Calculated properties

* Hf6MoZn5 in Cmmm, No. 65: DFT-r2SCAN phonon-limited resistivity at 300 K along the most conductive direction (r2SCAN) 43.66 μΩ·cm
* K2TaSbO6 in Fm-3m, No. 225: DFT-r2SCAN bulk elastic modulus 193 GPa
* La4PtGa12 in Im-3m, No. 229: DFT-r2SCAN logarithmic average phonon frequency ω_log in r2SCAN 12.7 meV, r2SCAN London penetration depth λL in the clean limit 65 nm, intrinsic coherence length ξ0 from r²SCAN 3897 nm, λ⟨ω²⟩ (r2SCAN) 82 meV²
* CdIn2SnP4 in I-4: DD-r2SCANH with spin-orbit coupling calculated bandgap 1.18 eV